{"formula": "bare, unpassivated (001) surface of the monoclinic polymorph of HfO2", "case": "F atom (bonded to Si, and to Hf of the surface; F-Si 1.69 Å, F-surface Hf 2.34 Å; one of 2 alike) of intact adsorbed SiF4, adsorbed at a surface density of 0.95 × 10¹⁴ per cm²", "xc": "r²SCAN+rVV10", "remark": "the surface is metastable, as it has a lower form; at best metastable, as a reacted form is lower; a bond of the surface opens", "Δz above the uppermost heavy atom of the adsorbate-free surface [Å]": 0.9}